Computed values

Task: estimate the r2SCAN+rVV10 result for polar o-Hf0.5Zr0.5O2 with 6.25% of the cations replaced by Lu and 1.56% of the O sites left vacant as compensation ((111) film, -2% biaxial strain, one Hf15Zr15Lu2O63 SQS).
Answer: average transverse effective charge Z*T of Lu 3.86 e, average transverse effective charge Z*T of Hf 5.21 e, average transverse effective charge Z*T of Zr 5.30 e and average transverse effective charge Z*T of O -2.63 e

Task: estimate the r2SCAN+rVV10 result for HfO2, tetragonal, S.G. P42/nmc, cation sites 3.12% Lu and 3.12% Nb (zero stress, one Hf30LuNbO64 special quasirandom structure (SQS)).
Answer: average transverse effective charge Z*T of Lu 3.94 e, average transverse effective charge Z*T of Hf 5.29 e, average transverse effective charge Z*T of Nb 5.98 e and average transverse effective charge Z*T of O -2.63 e

Q: What does r2SCAN+rVV10 give for (Lu, Ta) co-doped monoclinic Hf0.5Zr0.5O2 (P21/c) with 12.5% Lu and 12.5% Ta on the cation sites (zero stress, one Hf12Zr12Lu4Ta4O64 special quasirandom structure (SQS))?
A: The average transverse effective charge Z*T of Lu is 3.85 e, the average transverse effective charge Z*T of Hf is 5.21 e, the average transverse effective charge Z*T of Zr is 5.27 e, the average transverse effective charge Z*T of Ta is 6.25 e and the average transverse effective charge Z*T of O is -2.60 e.

Task: estimate the r2SCAN+rVV10 result for polar orthorhombic (Pca21) ZrO2 with Lu on 6.25% of the cation sites and Nb on 6.25% of the cation sites (stress-free, one quasi-random Zr28Lu2Nb2O64 cell).
Answer: average transverse effective charge Z*T of Lu 3.94 e, average transverse effective charge Z*T of Zr 5.39 e, average transverse effective charge Z*T of Nb 6.26 e and average transverse effective charge Z*T of O -2.68 e

Task: estimate the r2SCAN+rVV10 result for ZrO2, tetragonal, S.G. P42/nmc, cation sites 3.12% Lu and 3.12% Ta (zero stress, one Zr30LuTaO64 special quasirandom structure (SQS)).
Answer: average transverse effective charge Z*T of Lu 3.97 e, average transverse effective charge Z*T of Zr 5.45 e, average transverse effective charge Z*T of Ta 6.16 e and average transverse effective charge Z*T of O -2.71 e

Q: What does r2SCAN+rVV10 give for monoclinic (P21/c) ZrO2 with Lu on 6.25% of the cation sites and compensating vacancies on 1.56% of the O sites (clamped to the polar phase's (001) plane at -2% biaxial strain, in its own lowest orientation, one quasi-random Zr30Lu2O63 cell)?
A: The average transverse effective charge Z*T of Lu is 3.84 e, the average transverse effective charge Z*T of Zr is 5.28 e and the average transverse effective charge Z*T of O is -2.64 e.

Task: estimate the r2SCAN+rVV10 result for Pca2₁ Hf0.5Zr0.5O2 with Lu on 3.12% and Ta on 3.12% of the cation sites (zero stress, one Hf15Zr15LuTaO64 special quasirandom structure (SQS)).
Answer: average transverse effective charge Z*T of Lu 3.92 e, average transverse effective charge Z*T of Hf 5.25 e, average transverse effective charge Z*T of Zr 5.33 e, average transverse effective charge Z*T of Ta 6.25 e and average transverse effective charge Z*T of O -2.64 e

Task: estimate the r2SCAN+rVV10 result for (Lu, Ta) co-doped monoclinic HfO2 (P21/c) with 3.12% Lu and 3.12% Ta on the cation sites (zero stress, one Hf30LuTaO64 special quasirandom structure (SQS)).
Answer: average transverse effective charge Z*T of Lu 3.85 e, average transverse effective charge Z*T of Hf 5.15 e, average transverse effective charge Z*T of Ta 6.16 e and average transverse effective charge Z*T of O -2.57 e